Simulation summary

At the HSE06 on r²SCAN geometries level, an O atom (bonded to 1 In, 1 Ga and 1 Zn; to 2 In, 1 Ga and 1 Zn without the defect; 1.79 Å from the defect) at an O vacancy (charge +2; the missing O was bonded to 3 In and 1 Ga; nearest metals Ga at 2.3 Å, In at 2.6 Å, In at 2.6 Å, In at 2.6 Å and Zn at 2.7 Å) in amorphous In-Ga-Zn oxide (In:Ga:Zn = 4:1:1) (remark: such values missed their lab check; a learned potential made the glass) shows a ¹⁷O quadrupolar coupling constant C_Q of -3.50 MHz.